Simulation summary

In the lab, GeS2 (amorphous) shows a bulk modulus of 13.5 GPa. Calculations on orthorhombic germanium disulfide with r2SCAN+rVV10 yield a dE_g/dP of -5.9 meV/GPa, a calculated band-gap deformation potential dE_g/d ln V of 0.12 eV, a calculated derivative of the smallest direct gap with respect to ln V of 0.23 eV and a bulk modulus −V(∂P/∂V) of 20.3 GPa.
With r²SCAN, we obtain for BaZnZr2N4 in Cmcm a dE_g/dP of -11.1 meV/GPa, a calculated band-gap deformation potential dE_g/d ln V of 1.81 eV, a calculated derivative of the smallest direct gap with respect to ln V of 1.94 eV and a bulk modulus −V(∂P/∂V) of 163 GPa.
With r²SCAN, we obtain for NbPtGa in F4̄3m a dE_g/dP of 0.4 meV/GPa, a calculated band-gap deformation potential dE_g/d ln V of -0.06 eV, a calculated derivative of the smallest direct gap with respect to ln V of -0.14 eV and a bulk modulus −V(∂P/∂V) of 182 GPa.
With r2SCAN+rVV10, we obtain for Rb₃Bi₅Cu₂S₁₀ in Pnnm a dE_g/dP of 43.6 meV/GPa, a calculated band-gap deformation potential dE_g/d ln V of -1.63 eV, a calculated derivative of the smallest direct gap with respect to ln V of -1.62 eV and a bulk modulus −V(∂P/∂V) of 37.5 GPa.
With r²SCAN, we obtain for YZn₃P₃ in P6₃/mmc a dE_g/dP of -28.2 meV/GPa, a calculated band-gap deformation potential dE_g/d ln V of 2.34 eV, a calculated derivative of the smallest direct gap with respect to ln V of 0.10 eV and a bulk modulus −V(∂P/∂V) of 82.9 GPa.
With r2SCAN+rVV10, we obtain for VP₂S₆ in P1 a dE_g/dP of -46.4 meV/GPa, a calculated band-gap deformation potential dE_g/d ln V of 0.97 eV, a calculated derivative of the smallest direct gap with respect to ln V of 0.95 eV, a normalized volume derivative of the magnetic moment, (V/M)(dM/dV) of 0.13 and a bulk modulus −V(∂P/∂V) of 21.0 GPa.
With r2SCAN+rVV10, we obtain for Ba₂GaAsTe₅ in Pnma a dE_g/dP of -54.2 meV/GPa, a calculated band-gap deformation potential dE_g/d ln V of 1.41 eV, a calculated derivative of the smallest direct gap with respect to ln V of 1.48 eV and a bulk modulus −V(∂P/∂V) of 26.0 GPa.
Calculations on KBS₂O₈ in P4/ncc with r²SCAN yield a dE_g/dP of 115 meV/GPa, a calculated band-gap deformation potential dE_g/d ln V of -2.94 eV, a calculated derivative of the smallest direct gap with respect to ln V of -2.94 eV and a bulk modulus −V(∂P/∂V) of 25.5 GPa.